First-principles data

mBEEF gives the (11-20) surface of PdAgSn2 (P-3m1) (10.4 Å film) an E<sub>vac</sub> − E<sub>F</sub> of 4.55 eV.
BLYP gives the (100) surface of SrRhCoSi2 (I-4m2) (4.0 Å film) an E<sub>vac</sub> − E<sub>F</sub> of 2.98 eV.
rev-vdW-DF2 gives the (001) surface of Pt4In (Imma) (6.9 Å film) an E<sub>vac</sub> − E<sub>F</sub> of 4.93 eV.
r2SCAN gives a (100) slab of tetragonal Mg<sub>2</sub>Zn<sub>2</sub>Al (No. 127) (13.2 Å film) an E<sub>vac</sub> − E<sub>F</sub> of 3.77 eV.
BEEF-vdW predicts that the (100) surface of Fe2Ir (C2/m) (12.5 Å film) has an E<sub>vac</sub> − E<sub>F</sub> of 4.71 eV.
TASK predicts that a (110) slab of orthorhombic Mo<sub>2</sub>RhNi (No. 47) (4.4 Å film) has an E<sub>vac</sub> − E<sub>F</sub> of 4.37 eV.
HSE06 gives a (110) slab of orthorhombic Zr<sub>2</sub>Ni<sub>2</sub>In (No. 65) (15.0 Å film) an E<sub>vac</sub> − E<sub>F</sub> of 3.68 eV.
HSE06 gives a (110) slab of tetragonal RuPt<sub>2</sub>Ni<sub>2</sub>Al<sub>5</sub> (No. 99) (4.2 Å film) an E<sub>vac</sub> − E<sub>F</sub> of 4.96 eV.
r2SCAN predicts that a (110) slab of tetragonal TaAu<sub>2</sub>Cu (No. 99) (10.1 Å film) has an E<sub>vac</sub> − E<sub>F</sub> of 4.62 eV.
r2SCAN gives a (100) surface slab of Sc<sub>4</sub>TiAs<sub>5</sub> (about 8 Å thick ({310} on the underlying cubic axes), with Lu for the outermost Sc) an E<sub>vac</sub> − E<sub>F</sub> of 3.92 eV.
v2-sregTM gives the (11-20) surface of NiAs-type TiSe (P63/mmc) (8.4 Å film) an E<sub>vac</sub> − E<sub>F</sub> of 3.90 eV.
HSE12s gives a (110) slab of cubic NbMo<sub>3</sub> (No. 225) (4.5 Å film) an E<sub>vac</sub> − E<sub>F</sub> of 4.34 eV.
HSE06 gives a (100) slab of tetragonal MgHf<sub>2</sub>Ni<sub>2</sub> (No. 127) (14.4 Å film) an E<sub>vac</sub> − E<sub>F</sub> of 3.86 eV.
SOGGA gives the (11-20) surface of Hf3TiAs4 (P3m1) (7.4 Å film) an E<sub>vac</sub> − E<sub>F</sub> of 4.16 eV.
HSE06 predicts that the (100) surface of ThZn4 (I4/mmm) (8.4 Å film) has an E<sub>vac</sub> − E<sub>F</sub> of 3.96 eV.
PBEsol gives sulfur at the selenium position (S<sub>Se</sub>) (site 1 of 8) in a sheet of Hf<sub>3</sub>Ti<sub>2</sub>Se<sub>8</sub>Te<sub>2</sub> (1 in 16) (remark: doubtful) an E<sub>vac</sub> − E<sub>F</sub> of 5.13 eV.